r2SCAN+rVV10 predicts that a free-standing (111) slab of monoclinic (P21/c) ZrO2 with 6 cation layers (bare, doped with 1 Si for Zr per 49 Å² cell, dopants in the outermost cation layer) (remark: not checked against measurements) has a solution energy (taking up α-cristobalite and giving off monoclinic ZrO2) of 0.409 eV per Si and a change on doping in the vacuum-level step (face near the dopants minus far face) of 0.33 eV.